First-principles data

formula  symmetry  case  method  remark  result
Mn2N  P42/mnm  -  PET-OMat-S (machine-learned potential)  -  lowest optical phonon at the zone centre (negative if imaginary) -223.2 cm⁻¹
Al7N2P3As2  R3m  -  PET-OMAD-S (machine-learned potential)  -  lowest optical phonon at the zone centre (negative if imaginary) 46.22 cm⁻¹
Ni$_2$Fe$_2$Co$_3$  R3m  -  MEAM (force field)  -  lowest optical phonon at the zone centre (negative if imaginary) 63.62 cm⁻¹
Cs$_2$CaCu$_2$S$_4$  C2/m  -  DFT (PBEsol)  -  lowest optical phonon at the zone centre (negative if imaginary) 50.98 cm⁻¹
RbPbRhF$_6$  F-43m  -  DFT (PBEsol)  -  lowest optical phonon at the zone centre (negative if imaginary) -115.5 cm⁻¹; mean electronic relative permittivity 3.366; long-wavelength refractive index (mean over directions) 1.835; birefringence (extraordinary less ordinary index) 0.000
ordered Sr$_{0.5}$Ca$_{0.5}$RuO$_3$  P4/mmm  -  SevenNet-0 (machine-learned potential)  -  lowest optical phonon at the zone centre (negative if imaginary) -214.0 cm⁻¹
NbWCr2  Fm-3m  -  MACE-MPA-0 (machine-learned potential)  -  lowest optical phonon at the zone centre (negative if imaginary) 183.7 cm⁻¹
V$_2$MoSi$_5$C$_8$  R3m  -  PET-OMAD-S (machine-learned potential)  -  lowest optical phonon at the zone centre (negative if imaginary) 54.64 cm⁻¹
C$_3$H$_{12}$GaN  R3m  at a pressure of 6 GPa  r²SCAN+D3(BJ)  -  lowest optical phonon at the zone centre (negative if imaginary) -226.8 cm⁻¹
Sc$_2$FeIn  P4/mmm  -  r2SCAN meta-GGA  -  lowest optical phonon at the zone centre (negative if imaginary) 120.8 cm⁻¹; reflectance at 589 nm 47.79 %; refractive index at 589 nm 3.408; extinction coefficient at 589 nm 2.584; refractive index at 193 nm 0.922; extinction coefficient at 193 nm 2.046
SrCo$_2$SiGe  I4mm  -  HSE06 hybrid DFT  doubtful: a missing or small moment may come from starting with too little spin, or none  lowest optical phonon at the zone centre (negative if imaginary) 146.7 cm⁻¹
IrAg$_7$  Fm-3m  -  DFT (PBEsol)  -  lowest optical phonon at the zone centre (negative if imaginary) 81.35 cm⁻¹
C$_3$H$_6$S  P2$_1$/c  at a pressure of 1.5 GPa  rVV10  -  lowest optical phonon at the zone centre (negative if imaginary) 52.29 cm⁻¹
Ba2AgTl4Al3  P-4m2  -  PET-OMat-S (machine-learned potential)  -  lowest optical phonon at the zone centre (negative if imaginary) 14.70 cm⁻¹
MnFe5Co6  Cmmm  -  DFT (PBEsol)  doubtful  lowest optical phonon at the zone centre (negative if imaginary) 141.2 cm⁻¹
YCrPd$_6$  P4/mmm  -  DFT (PBEsol)  not the ground state  lowest optical phonon at the zone centre (negative if imaginary) 100.2 cm⁻¹
ordered Cd$_{0.4}$Hg$_{0.6}$S$_{0.6}$Se$_{0.4}$  Imm2  -  PET-OMAD-S (machine-learned potential)  -  lowest optical phonon at the zone centre (negative if imaginary) 20.67 cm⁻¹
Fe3CoPd2  C2/m  -  r2SCAN meta-GGA  -  lowest optical phonon at the zone centre (negative if imaginary) 75.51 cm⁻¹
LaCoSn  P4/nmm  -  DFT-LDA  -  lowest optical phonon at the zone centre (negative if imaginary) 54.61 cm⁻¹
Pd$_2$AuIn$_4$  C2/m  -  DFT (PBEsol)  -  lowest optical phonon at the zone centre (negative if imaginary) 65.45 cm⁻¹
ZnTaNi$_2$  P4/mmm  -  SevenNet-l3i5 (machine-learned potential)  -  lowest optical phonon at the zone centre (negative if imaginary) 88.98 cm⁻¹
FeNi5As  P4/mmm  -  PET-OMat-S (machine-learned potential)  -  lowest optical phonon at the zone centre (negative if imaginary) 141.9 cm⁻¹
AuBiF6  Fm-3m  -  SevenNet-l3i5 (machine-learned potential)  -  lowest optical phonon at the zone centre (negative if imaginary) -39.48 cm⁻¹
Y$_2$Co$_5$As$_2$  P4/mmm  -  DFT (PBEsol)  -  lowest optical phonon at the zone centre (negative if imaginary) 90.44 cm⁻¹